formula  symmetry  system  method  remark  result
Rh(acac)3* → Rh(acac)2* + acac* on H-precovered Rh(111) (7.6 H/nm²)  -  1.57 nm² cell, acac: acetylacetonate  harmonic transition-state theory on RPBE//rev-vdW-DF2  any barrier to entering the layer is left out; no saddle, and the path may rise further; may be too fast, as any rise to the separated fragments isn't counted  log10 of the unblocked reaction probability per gas-surface encounter at 300 °C (no blocking by the layer) -36.4
Ge DB with three Ge back bonds near the nitrided-GeO2/Ge(001) interface  -  in the germanium, 0.9 Å away from interface 2  hybrid DFT (HSE06)  one site in one model; this method failed its lab check on Si and SiC  0/-1 trap level above the germanium valence band edge 0.06 eV; separation of the Ge conduction-band bottom from the 0/-1 charge-state transition level, E_CBM − ε 0.60 eV; thermodynamic transition level ε(0/-1) relative to the valence band maximum of amorphous GeO2 3.41 eV; thermodynamic transition level (0/-1), energy below the conduction band minimum of amorphous GeO2 1.78 eV
InAs  F-43m  intrinsic stacking fault (ISF) on (111), image separation of 49 Å  HSE06 on r²SCAN geometries  the cell has little or no gap  computed energy gap E_g of the pristine crystal (no fault) 0.344 eV
gas-phase dissociative electron attachment e⁻ + MoCl4(OEt) → MoCl3(OEt)⁻ + Cl  -  -  B2GP-PLYP-D3(BJ)//ωB97X-D3(BJ)  not checked against measurements  thermochemical reaction threshold ΔE(0 K) 0.32 eV
otherwise hydrogen-covered silicon (001)-(2×1) surface  -  reaction SiH2Cl2(g) → SiHCl2* + H* (dissociative adsorption) at the two atoms of one dimer (bare Ge and bare Ge), A = 2.36 nm² per surface cell  r²SCAN+rVV10  not checked against measurements  pre-reaction adsorption energy, negative when bound -0.42 eV; E_rxn (product vs. separated reactants) -1.92 eV
SrGeO3 with the perovskite structure  -  stress-free, space group Pm-3m  r²SCAN+rVV10  not checked against measurements; its symmetry isn't settled  average bond length d_av of Sr 2.685 Å; minimum first-shell bond length R_min of Sr 2.685 Å; CN_eff(Sr) 12.0; greatest distance of any Sr atom from its ideal site 0.00 Å; average bond length d_av of Ge 1.899 Å; minimum first-shell bond length R_min of Ge 1.899 Å
amorphous InGaZnO4  -  Zn atom (bonded to 4 O; 2.51 Å from the defect) at interstitial H (charge +1; as a hydroxyl; nearest metals Ga at 2.5 Å, Zn at 2.5 Å, Zn at 2.7 Å, Ga at 2.8 Å and Ga at 3.0 Å)  DFT (r2SCAN)  such values missed their lab check; a learned potential made the glass; includes a lasting rearrangement of the glass; the sign means little, as η is near 1  C_Q (e²qQ/h) of ⁶⁷Zn -15.2 MHz; η (EFG) 0.96
atomic Br/Ir(111), clean surface  -  adsorbate surface density 0.98 × 10¹⁸ m⁻²  vdW-DF2  the same calculation in r2SCAN+rVV10 missed its lab check  electronic adsorption energy ΔE_ads, exothermic negative -2.41 eV; adsorption energy using one-half the total energy of free Br2 as the zero -1.35 eV
c-In2O3  -  interstitial O, M_tot = 1 μ_B at q = -1, M_tot = 0 μ_B at q = -2  DFT (r2SCAN)  one charge is never the lowest (negative U)  configuration-coordinate difference ΔQ between the q = -1 and q = -2 equilibrium geometries 3.11 amu^½ Å; maximum ionic displacement between the -1 and -2 charge states 0.20 Å
interstitial H in a stack of amorphous HfO2 between TaN(001) electrodes with 4.8 more O per nm²  -  3.2 Å inside the electrode from interface 1, 8.0×10¹³ per cm²  hybrid DFT (HSE06)  one site in one model; includes a wider rearrangement of the stack; not checked against measurements  formation energy with E_F at the electrode Fermi level, relative to H2 molecules 0.61 eV
H interstitial in an amorphous In-Zn mixed oxide (In:Zn = 2:1 by moles of metal)  -  averaged over sites, E_F = CBM, ½H2 reference  hybrid DFT (HSE06)  a learned potential made the glass; not checked against measurements; some of its traps are shallow in r2SCAN, and may ionise in a larger cell  E^f (q = -1) 0.81 eV; E_f (q = -1, hydride only at q = -1) 1.40 eV
otherwise hydrogen-covered silicon (110) face  -  band of the Si-C stretch of CH3 bonded to Si (mixed with the wag of SiH2 bonded to C and Si; one mode per cell) at the reacting site before the step SiH2CH3* → SiH* + CH4(g) (at two bonded surface atoms (Si-SiH2CH3 and Si-H)), in-plane cell area of 1.3 nm²  rev-vdW-DF2  -  mean bond distance of the stretching bonds 1.887 Å
bare RuAl(110)  -  intact adsorbed iPrOH, coverage 1.00 per nm²  r²SCAN on r²SCAN+rVV10 geometries  -  work function after adsorption 3.74 eV
initially bare Al(110), after adsorbing 1.1 Br per nm²  -  reaction Br(g) → Br(surface), 0.90 nm² cell  rev-vdW-DF2//r²SCAN+rVV10  r2SCAN+rVV10 missed its lab check  mean differential reaction energy over the range from zero to this coverage -3.27 eV
H diffusion into the Sc-terminated ScSi(010) surface  -  axes c < a < b, 1.7 H atoms/nm², from its most stable site on the surface to that up to 2.15 Å deep, no tunneling  rev-vdW-DF2 + harmonic transition-state theory  not checked against measurements  log10 of the rate coefficient in 1/s at 200 °C -1.7; log10 of the rate coefficient in 1/s at 300 °C 0.8; log10 of the rate coefficient in 1/s at 400 °C 2.6
free pair of neutral bromine and lanthanum atoms  -  lowest-energy spin-unrestricted solution found  scalar-relativistic r²SCAN  -  N↑ − N↓ at 0.8 Å separation 0.00; N↑ − N↓ at 0.9 Å separation 0.00; N↑ − N↓ at 1 Å separation 0.00; N↑ − N↓ at 1.1 Å separation 0.00; N↑ − N↓ at 1.2 Å separation 2; N↑ − N↓ at 1.3 Å separation 4
polar orthorhombic (Pca21) Hf0.5Zr0.5O2 with Ga on 3.12% of the cation sites and Ta on 3.12% of the cation sites  -  stress-free, one quasi-random Hf15Zr15GaTaO64 cell  r²SCAN+rVV10  -  orientationally averaged static dielectric constant, clamped cell 23.4; low-frequency dielectric constant along [100], the long axis, at constant strain 20.2; static relative permittivity ε_r along the b axis at constant strain 25.4; static dielectric constant along the polar c axis at fixed strain 24.6
polar orthorhombic ZrO2 (space group 29) with a cation-site Si fraction of 6.25%  -  epitaxially strained to the (001) plane of the polar phase at +2% biaxial strain, in its own lowest-energy orientation, single Zr30Si2O64 SQS  DFT (r2SCAN)  not checked against measurements; the best-oriented polar phase is strongly distorted  short lattice constant of the pseudocubic cell 5.015 Å; intermediate pseudo-cubic cell parameter 5.161 Å; maximum pseudocubic lattice parameter 5.435 Å
the gas-phase ion-pair formation e⁻ + GeClI → GeCl⁺ + I⁻ + e⁻  -  -  B2GP-PLYP-D3(BJ)//ωB97X-D3(BJ)  not checked against measurements  thermochemical reaction threshold ΔE(0 K) 7.22 eV
antipolar orthorhombic (Pbca) ZrO2 with Gd on 6.25% of the cation sites and compensating vacancies on 1.56% of the O sites  -  clamped to the polar phase's (001) plane at 0% biaxial strain, in its own lowest orientation, one quasi-random Zr30Gd2O63 cell  DFT (r2SCAN)  not checked against measurements  total energy relative to the ferroelectric orthorhombic (Pca2_1) film -2.0 meV per formula unit
bare Cu(111)  -  ordered monolayer of the phosphonic acid C11H23O3P (R-PO(OH)2 → RPO3H* + ½ H2, R = undec-10-enyl), 3.64 molecules per nm², 1 per cell  optB88-vdW on rev-vdW-DF2 geometries  this kind of calculation missed its lab check; such changes were mostly too negative; noisy by about 0.05 eV  change in work function after coating (Δφ) -0.69 eV
gaseous W(O)H2  -  name: dihydridooxotungsten  ωB97M-V//ωB97X-D3(BJ)  not checked against measurements; a ground state's spin is unsure  AEA 1.32 eV; VDE of the anion 1.37 eV
gaseous Ge(OH)(acac)⁺  -  doublet, cation of: (acetylacetonato)(hydroxo)germanium  ωB97X-D3(BJ)  -  Hirshfeld charge on Ge 0.67 e; Hirshfeld charge of the hydroxo ligand -0.05 e; Hirshfeld charge of the acetylacetonate ligand 0.38 e; Hirshfeld spin density on Ge 0.64; unpaired spin population on the hydroxyl ligand from Hirshfeld analysis 0.18; Hirshfeld spin population on the acetylacetonato ligand 0.18
4H-SiC  P63mc  interstitial Ti  r²SCAN with HSE06 band edges  a lower state may be missing; less sure for a partly filled d or f shell; the host's gap may be too narrow  (1+/2+) level relative to the valence band maximum 1.96 eV; (1+/2+) level's depth below the conduction band minimum 1.18 eV; (0/1+) level relative to the valence band maximum 2.82 eV; (0/1+) level's depth below the conduction band minimum 0.32 eV